Calculated properties

HfTaC2 (space group I41/amd, No. 141) was studied in r²SCAN, where its elongation of the equilibrium crystal shape equals 1.02, its flatness of the equilibrium crystal shape equals 1, its weighted surface energy of the Wulff shape equals 1.73 J m-2, its 5 nm particle formation energy equals -0.727 eV per atom and its Wulff shape sphericity Ψ equals 0.81.
Cs4RbBiNbO3 (space group Pca21, No. 29) was studied in r2SCAN+rVV10, where its elongation of the equilibrium crystal shape equals 1.16, its flatness of the equilibrium crystal shape equals 1.01, its proportion of the equilibrium particle surface occupied by the dominant facet type equals 28 %, its weighted surface energy of the Wulff shape equals 0.22 J m-2, its 5 nm particle formation energy equals -1.505 eV per atom and its Wulff shape sphericity Ψ equals 0.93.